DFT results

1. bcc Mo Σ13 (510)[001] symmetric tilt grain boundary containing Ta, solute on the Mo site 3.5 Å away from the interface plane, boundary area of 0.76 nm² per solute atom: r²SCAN (remark: this method missed its lab check) segregation energy from a substitutional site in bulk Mo (negative if bound) 0.03 eV
2. Ti at the coincidence interface of Mo(110) with β-Si3N4(0001), one solute atom per 1.05 nm², matched at 15:2 surface cells, rotated by 19.5°, Si3N4 strained by 3.6% and 1.5%: PBEsol (remark: not checked against measurements; an idealized interface, with no sites tried inside the Si3N4) segregation energy from a substitutional site in bulk Mo (negative if bound) (most stable site) -0.53 eV
3. Mg-segregated Mo(001)/TiN(001) coincidence interface, substitutional on Mo (1.8 Å from the interface plane, one solute per 0.79 nm²), 8:9 commensurate cells, misorientation 45°, TiN strains -0.7% and -0.7%: r²SCAN (remark: not checked against measurements; an idealized interface, with no sites tried inside the TiN) segregation energy from a substitutional site in bulk Mo (negative if bound) -0.78 eV